[r2SCAN] Ru substituting for Ti at the coincidence interface of C54 TiSi2(001) with Ru(0001), most stable site, one solute atom per 0.79 nm², matched at 1:3 surface cells, rotated by 29.9°, Ru strained by 2% and 1.4%, with a the shortest axis and c the longest (remark: an idealized interface, with no sites tried inside the Ru): d_min(Ru-Si) at the Ru solute = 2.37 Å, minimum Ru-Ru distance from the solute = 2.78 Å, d_min(Ru-Ti) at the Ru solute = 3.00 Å, net Bader charge of the Ru solute = -0.80 e, Hirshfeld-projected local moment on the Ru impurity atom = 0.00 μ_B, Voronoi volume of the Ru solute = 13.4 Å3